With DFT-PBEsol, we obtain for Ni8N (111) (Fm-3m, cubic) (16.4 Å slab) a surface energy of 2.3 J/m2.